Simulation summary

Formula, Space group, experiment, Functional, Result
In3Ga2Al5Sb8As2, P1, -, r2SCAN, ρ 4.91 g/cc; E_hull (compound itself excluded from the hull) 30 meV atom⁻¹; atomization energy per atom 3.14 eV per atom
silicon(II) sulfide (SiS), Cmc2₁, SiS (phase not stated): density 1.853 g/cm³ (288 K), r2SCAN+D4, ρ 2.24 g/cc; E_hull (compound itself excluded from the hull) 76 meV atom⁻¹
chromous sulfide (CrS), Cccm, "CrS (phase not stated): density 3.97 g/cm³ (powder), cohesive energy 824 kJ/mol (heats of formation)", r2SCAN, ρ 3.58 g/cc; E_hull (compound itself excluded from the hull) 106 meV atom⁻¹; atomization energy per atom 4.00 eV per atom
AlFeCu₂O₄, P2/c, -, r2SCAN+U, ρ 5.32 g/cc; E_hull (compound itself excluded from the hull) 11 meV atom⁻¹